Simulation summary

Within hybrid DFT (HSE06), a (10-11) slab of Fe3AlGe (No. 166) (8.4-Å-thick slab) is found to have a net magnetic moment of 1.51 μB per atom.
CrIr2Rh (I4/mmm) was studied in DFT (r2SCAN), where its net magnetic moment equals 0.38 μB per atom.
A thin film exposing the (0001) face of Fe2Al (around 10 Å thick, {111} surface in the parent cubic setting, substitutional Mn on the outermost Fe sites) was studied in DFT-PBEsol, where its net magnetic moment equals 1.56 μB per atom.
Within DFT-PBEsol, a (101) slab of Fe4Pt5Ni4 (No. 87) (3.4-Å-thick slab) is found to have a net magnetic moment of 1.41 μB per atom.
A (010) slab of Fe4Pd3Ni (No. 12) (4.1-Å-thick slab) was studied in DFT (r2SCAN), where its net magnetic moment equals 1.84 μB per atom.
Within DFT (r2SCAN), a (10-11) slab of Ir2Ni3 (No. 166) (6.8-Å-thick slab) is found to have a net magnetic moment of 0.68 μB per atom.
Co3Ge2 (No. 166) was studied in DFT (r2SCAN), where its net magnetic moment equals 0.60 μB per atom.
Within hybrid DFT (HSE06), Ca2RhF8 (C2/m) is found to have a net magnetic moment of 0.09 μB per atom.
A (001) slab of CrAsSe (No. 198) (12.1-Å-thick slab) was studied in DFT (r2SCAN), where its net magnetic moment equals 1.00 μB per atom.
BaMnWO6 (No. 149) was studied in LDA+U, where its net magnetic moment equals 0.33 μB per atom.
A (100) slab of ScFe4As2 (No. 136) (3.5-Å-thick slab) was studied in hybrid DFT (HSE06), where its net magnetic moment equals 1.57 μB per atom.
Within DFT-PBEsol, Ir3Co2 (No. 166) is found to have a net magnetic moment of 0.60 μB per atom.
The (100) surface of MnCo5Ga2 (I4/mmm) (4.0 Å film) was studied in hybrid DFT (HSE06), where its net magnetic moment equals 1.71 μB per atom.
A (100) slab of CaCo4In6 (No. 121) (9.9-Å-thick slab) was studied in DFT (r2SCAN), where its net magnetic moment equals 0.58 μB per atom.
Within DFT (r2SCAN), Ba2FeNbO6 (No. 225) (remark: not the ground state) is found to have a net magnetic moment of 0.50 μB per atom.
Within hybrid DFT (HSE06), the (11-20) surface of LiCeCu2P2 (P-3m1) (4.0 Å film) is found to have a net magnetic moment of 0.17 μB per atom.
Within DFT (LDA), a (11-20) slab of U2AsN2 (No. 164) (7.6-Å-thick slab) is found to have a net magnetic moment of 0.44 μB per atom.
Pt8Ni (No. 139) was studied in optB88-vdW (remark: doubtful), where its net magnetic moment equals 0.23 μB per atom.
BaCoO3 (No. 63) was studied in hybrid DFT (HSE06), where its net magnetic moment equals 0.60 μB per atom.
The (100) surface of MoCo3Ni4 (I4/mmm) (6.9 Å film) was studied in DFT (r2SCAN), where its net magnetic moment equals 0.96 μB per atom.
Within r2SCAN+rVV10, a (100) slab of LaNi9In2 (No. 127) (4.1-Å-thick slab) is found to have a net magnetic moment of 0.37 μB per atom.
Ca2NiO4 (No. 227) was studied in DFT-PBEsol, where its net magnetic moment equals 0.57 μB per atom.
A (001) slab of YCrO3 (No. 62) (7.8-Å-thick slab) was studied in PBEsol+U (remark: not the ground state), where its net magnetic moment equals 0.60 μB per atom.
A (110) slab of Fe7Ga3 (No. 12) (10.5-Å-thick slab) was studied in BEEF-vdW, where its net magnetic moment equals 1.67 μB per atom.
Within DFT-PBEsol, the (100) surface of MnBiS2Br (C2/m) (6.2 Å film) (remark: not the ground state) is found to have a net magnetic moment of 0.93 μB per atom.
Within hybrid DFT (HSE06), Ag2MnSnBr6 (R-3) is found to have a net magnetic moment of 0.50 μB per atom.
Cu4MnNiGe2S8 (Amm2) was studied in DFT (r2SCAN), where its net magnetic moment equals 0.39 μB per atom.
Within rVV10, HfFe4Ni (No. 216) is found to have a net magnetic moment of 1.28 μB per atom.
Within DFT-PBEsol, a (101) slab of Mn2GeSe4 (No. 121) (5.1-Å-thick slab) (remark: not the ground state) is found to have a net magnetic moment of 1.43 μB per atom.
PrAgPb (No. 186) was studied in DFT-PBEsol (remark: not the ground state), where its net magnetic moment equals 0.71 μB per atom.
A (100) slab of VHfTaO6 (No. 102) (4.7-Å-thick slab) was studied in DFT (r2SCAN), where its net magnetic moment equals 0.22 μB per atom.
CrSbS3 (No. 62) was studied in DFT (LDA), where its net magnetic moment equals 0.60 μB per atom.